First-principles data

hcp titanium, +0.5% (0001) biaxial strain / MEAM (force field) / energy relative to the unstrained cell: 0.560 meV/atom / mean in-plane stress, positive in tension: 1.024 GPa
ZrWTe8 (P422), +3.6% biaxial strain in the (001) plane, other dimensions held / PET-MAD-S 1.6 (machine-learned potential) / energy relative to the unstrained cell: 17.80 meV/atom / mean in-plane stress, positive in tension: 2.088 GPa
cubic LAO, +1.5% (111) biaxial strain / PET-MAD-S 1.6 (machine-learned potential) / energy relative to the unstrained cell: 6.627 meV/atom / mean in-plane stress, positive in tension: 6.461 GPa
GaInO3 (R3c, rhombohedral), +0.8% (11-20) biaxial strain / LDA / energy relative to the unstrained cell: 1.262 meV/atom / mean in-plane stress, positive in tension: 2.292 GPa
V2CrTa3C6 (C2/m), +2.4% biaxial strain in the (100) plane / PBEsol (remark: doubtful) / energy relative to the unstrained cell: 22.55 meV/atom
ordered TiSi0.5Ge0.5 (Pmmm, orthorhombic), shear strain of +3% between the [010] and [001] directions / PET-MAD-S 1.6 (machine-learned potential) / energy relative to the unstrained cell: 0.211 meV/atom / shear stress: 0.111 GPa
cubic indium nitride, -1.5% (001) biaxial strain / r²SCAN / energy relative to the unstrained cell: 3.292 meV/atom / mean in-plane stress, positive in tension: -2.165 GPa
MoSi6W2 (C2/m, monoclinic), -0.75% (001) biaxial strain / PET-MAD-S 1.6 (machine-learned potential) / energy relative to the unstrained cell: 2.101 meV/atom / mean in-plane stress, positive in tension: -3.514 GPa
C15 CaNi2 (Fd-3m), +2.4% biaxial strain in the (001) plane, other dimensions held / PET-OMAD-S (machine-learned potential) / energy relative to the unstrained cell: 11.03 meV/atom / mean in-plane stress, positive in tension: 4.751 GPa
SnSi3O8 (C2/m), +4.5% shear strain between [100] and [010] / rigid-ion Morse (force field) / energy relative to the unstrained cell: 7.677 meV/atom / shear stress: 5.983 GPa
CaMg2Sb2 (P-3m1), +2.4% biaxial strain in the (10-10) plane, other dimensions held / PET-MAD-S 1.6 (machine-learned potential) / energy relative to the unstrained cell: 8.990 meV/atom / mean in-plane stress, positive in tension: 2.031 GPa
aluminum antimonide, uniaxial [110] strain of +1.6%, laterally clamped / PBE / energy relative to the unstrained cell: 1.940 meV/atom / uniaxial stress, positive in tension: 1.440 GPa
HfMo2N3 (C2/m), -0.8% uniaxial strain along [010] / PET-OMat-S (machine-learned potential) / energy relative to the unstrained cell: 0.768 meV/atom / uniaxial stress, positive in tension: -2.793 GPa
AlNbRu4Ti2 (R-3m, rhombohedral), +0.8% (11-20) biaxial strain / PET-OMat-S (machine-learned potential) / energy relative to the unstrained cell: 2.213 meV/atom / mean in-plane stress, positive in tension: 2.923 GPa
ordered ZnS0.5Se0.5 (R3m, rhombohedral), +2.25% axial strain in the [1-100] direction / PBE / energy relative to the unstrained cell: 2.537 meV/atom / uniaxial stress, positive in tension: 1.832 GPa
HfZrNbN3 (I4mm), +1% biaxial strain in the (110) plane / MACE-MPA-0 (machine-learned potential) / energy relative to the unstrained cell: 3.865 meV/atom / mean in-plane stress, positive in tension: 5.189 GPa